At the rVV10 level, VSnS4 (C2/m) shows a magnetization M of 0.12 Bohr magnetons per atom.